Computed values

RuNi3Cu2 (P3m1) by HSE => magnetic moment per atom 0.53 μ_B/atom
Mg3Ga13 (Amm2), neutral Ga vacancy defect (site 1 of 7), 32-atom cell by HSE => average DOS within approximately ±0.4 eV of the Fermi level 0.336 states/eV per atom
Al5GaAsP5 (R3) by PET-MAD-S 1.6+D3(BJ) (machine-learned potential) => formation energy -0.65 eV atom⁻¹
Ca2Ir4ZnGe3 (C222), substitutional Si impurity at the Ge site (5-fold site), 1 in 9 by r²SCAN => average DOS within approximately ±0.4 eV of the Fermi level 0.349 states/eV per atom